Simulation summary

DFT-HSE06 gives NbMoSi4 in P4/mmm a lowest zone-center optical phonon frequency (negative if imaginary) of 192.3 cm^-1.
DFT-PBEsol gives Sc<sub>3</sub>Ni<sub>2</sub>Zn in P4/mmm, tetragonal (+2.4% equibiaxial strain in (100)) a lowest zone-center optical phonon frequency (negative if imaginary) of 91.42 cm^-1.
DFT-PBEsol predicts that HfVGe in P4/nmm, tetragonal has a formation enthalpy of -0.68 eV/atom.
rigid-ion Morse (force field) predicts that SnGeSiO<sub>6</sub> in P312, trigonal (-3% equibiaxial strain in (0001)) has a lowest zone-center optical phonon frequency (negative if imaginary) of 216.2 cm^-1.
In experiments on PI3 (hexagonal, P63), the formation enthalpy is -46 kJ/mol (298 K). HSE06+D3(BJ) predicts that PI<sub>3</sub> in P-1, triclinic (remark: doubtful: it includes the strain energy of another functional's geometry) has a formation enthalpy of -0.35 eV/atom.
N12 gives Cu<sub>2</sub>Ga<sub>2</sub>STe<sub>3</sub> in C2, monoclinic a CBM effective mass of 0.08 mₑ.
DFT-r2SCAN predicts that Cu<sub>2</sub>AuBiSe<sub>4</sub> in I-42m, tetragonal has an atomic volume of 24.8 Å³/atom.
MACE-MPA-0 (machine-learned potential) predicts that Ga<sub>6</sub>N<sub>2</sub>P<sub>3</sub>As in P3m1, trigonal (+1% equibiaxial strain in (0001)) (remark: without LO-TO splitting) has an ω<sub>max</sub>(Γ) of 507 cm^-1.